DFT results

formula  space group  method  modulus of rigidity [GPa]  Young's modulus E [GPa]
InBaKTe2  R3m  r²SCAN  7  18
WCa2O5  P21  r2SCAN+U  55  142
DyGa3  R-3m  r²SCAN  50  123
CoPaGe  F-43m  r²SCAN  58  155
Y4Sb3O16As  C2  r²SCAN  44  121
AlGaSb2  I-42d  r²SCAN  34  84
double perovskite bismuth iron chromium oxide  -  r2SCAN+U  58  151
PtVO4  C2/m  r2SCAN+U  50  133
MgSc5B4N4  R-3m  r²SCAN  146  345
Ga2SbAs  Pmn21  r2SCAN+rVV10  40  100
Al2MgB2  P-3m1  r2SCAN+rVV10  52  132
BaSn5S6  P21  r2SCAN+rVV10  21  53